Calculated properties

[DFT-r2SCAN] La2Au3Ag (Fmmm), Hg incorporated on the Au sublattice (Hg_Au) (site 1 of 2), site fraction 1/18: energy of substitution = 0.42 eV
[DFT-HSE06] La5Co2Te (Fmmm), Ni substituting for Co, 1 in 8 (remark: doubtful: the cells may differ in a second way, such as a distortion that only some of them made, so their differences needn't come from the stated change): energy of substitution = -1.53 eV
[DFT-HSE06] ordered Ga0.75Al0.25P (I-42m), In incorporated on the Ga sublattice (In_Ga) (site 2 of 2), site fraction 1/15: energy of substitution = 0.50 eV
[DFT-HSE06] V3Al (Pm-3n), Nb substituting for Al, 1 in 8 (remark: doubtful: it includes the strain energy of another functional's geometry): energy of substitution = 0.30 eV
[DFT-HSE06] HfPdAgIn (F-43m), Zn incorporated on the In sublattice (Zn_In), site fraction 1/8 (remark: doubtful): energy of substitution = 0.41 eV
[BLYP] SrLaPd2As2 (P-3m1), K incorporated on the Sr sublattice (K_Sr), site fraction 1/4 (remark: doubtful: it includes the strain energy of another functional's geometry): energy of substitution = 1.84 eV
[PET-OMat-S (machine-learned potential)] Mg6CdZnO8 (Cmmm), Cu incorporated on the Mg sublattice (Cu_Mg) (site 2 of 2), site fraction 1/12: energy of substitution = 4.76 eV
[DFT (LDA)] gamma-InSe, Al incorporated on the Se sublattice (Al_Se) (site 2 of 2), site fraction 1/14 (remark: doubtful: it includes the strain energy of another functional's geometry): energy of substitution = 2.83 eV